First-principles data

formula; symmetry; theory; result
Ni(SeO3)2; P21/c; r2SCAN+U; "bulk over shear modulus 1.46; longitudinal sound speed 4.65 km/s; transverse sound speed 2.79 km/s; mean sound speed 3.08 km/s; Debye temperature 390 K; minimum lattice thermal conductivity 1.0 W/(m K)"
CuBS₂; I-42d, no. 122; r2SCAN; bulk modulus 123 GPa